Calculated properties

polar orthorhombic (Pca21) Hf0.5Zr0.5O2 with Sn on 6.25% of the cation sites and uncompensated vacancies on 3.12% of the O sites, stress-free, one quasi-random Hf15Zr15Sn2O62 cell by HSE06 on r2SCAN+rVV10 geometries (remark: not checked against measurements) → theoretical bandgap energy (counting any defect levels) 3.51 eV
bare Rh(111) surface, surface Rh atom (bonded to 9 Rh, and to Cl and Al of the adsorbate; 0.1 Å above the adsorbate-free surface's top heavy atom; one of 2 alike) beside reacted AlCl3 (split into AlCl2 (on Rh) and Cl (on Rh)), adsorbed at a surface density of 1.01 × 10¹⁴ per cm² by r2SCAN ΔSCF on r2SCAN+rVV10 geometries (remark: its lab check passed, but had no case like this; other products may be lower) → binding energy E<sub>b</sub> of the rhodium 3d5/2 level with respect to the Fermi energy after calibration to one experimental line 306.89 eV, Rh 3d5/2 binding energy shift relative to the substrate peak -0.33 eV, initial-state Rh 3d5/2 chemical shift referenced to the substrate signal -0.47 eV, final-state (screening) contribution to the Rh 3d5/2 binding energy shift from the substrate line 0.14 eV
pair of neutral Ba and Tl atoms in vacuum, lowest-lying state found, central collision (b = 0), energy in the centre-of-mass frame by scalar-relativistic MP2 (remark: not checked against measurements; lacks spin-orbit coupling, which matters here) → classical turning point at 1 eV 2.544 Å, classical turning point at 3 eV 2.315 Å, classical turning point at 10 eV 1.985 Å, classical turning point at 30 eV 1.662 Å, classical turning point at 100 eV 1.326 Å
Ge (Fd-3m, no. 227), cleavage fracture along a (111) sheet of H_i defects, 3.58 H atoms/nm² (1 per 2 primitive surface cells), charge-neutral supercell, cleaved between atomic layers 2.46 Å apart by PBEsol on rescaled r2SCAN geometries (remark: not checked against measurements; may be of another magnetic state) → rigid ΔW<sub>sep</sub> per H atom (doped minus pure crystal) -1.97 eV, maximum traction under rigid separation (estimated at the r2SCAN peak-traction opening) 9.74 GPa, relative change in peak traction compared with the pure crystal, estimated at the r2SCAN peak opening -43.0 %